Crystal  Symmetry  Case  Theory  Result  experiment
Fr2UNpO6  Fm-3m  -  r2SCAN+U  D_calc 9.84 g/cm^3; decomposition energy (negative if stable) 140 meV per atom  -
Ca3Pr6Cu2Bi9  P-3  -  GGA-PBE  D_calc 7.55 g/cm^3; decomposition energy (negative if stable) 24 meV per atom; DOS at the Fermi level 0.17 per eV per atom  -
Ti10Mn2Fe9Pt3  P4/mmm  -  r²SCAN  D_calc 8.67 g/cm^3; E_coh 5.05 eV per atom  -
YRh2Si2  Fmmm  spin polarisation off  GGA-PBE  D_calc 6.72 g/cm^3; E_coh 5.87 eV per atom; DOS at the Fermi level 0.24 per eV per atom  -
HfZrPd  P4/nmm  -  r²SCAN  D_calc 10.61 g/cm^3; decomposition energy (negative if stable) 0 meV per atom; E_coh 5.89 eV per atom; DOS at the Fermi level 0.60 per eV per atom  -
Hf(CN2)2  P2/m  -  r2SCAN+rVV10  D_calc 4.19 g/cm^3; E_coh 6.43 eV per atom  -
GdPdGe2  Cmcm  -  r²SCAN  D_calc 8.61 g/cm^3; decomposition energy (negative if stable) 30 meV per atom; E_coh 4.72 eV per atom; DOS at the Fermi level 0.32 per eV per atom  -
Na2FeO3  Cc  -  r2SCAN+U  D_calc 3.38 g/cm^3; decomposition energy (negative if stable) 46 meV per atom  -
Na2CoSiO4  Pc  -  r2SCAN+U  D_calc 3.24 g/cm^3; decomposition energy (negative if stable) -13 meV per atom  -
NaBeP  P63/mmc  -  r2SCAN+rVV10  D_calc 2.06 g/cm^3; decomposition energy (negative if stable) -112 meV per atom; E_coh 3.44 eV per atom  -
LiTiO2  I41/amd  -  r²SCAN  D_calc 4.18 g/cm^3; decomposition energy (negative if stable) -18 meV per atom; E_coh 5.86 eV per atom; DOS at the Fermi level 0.26 per eV per atom  LiTiO2 (Fm-3m): density 3.8 g/cm³ (powder, cubic, disordered Li and Ti)
spinel Co2TiO4  Fd-3m  -  r2SCAN+U  D_calc 5.06 g/cm^3; decomposition energy (negative if stable) 33 meV per atom  density 5.12 g/cm³ (spinel, X-ray density)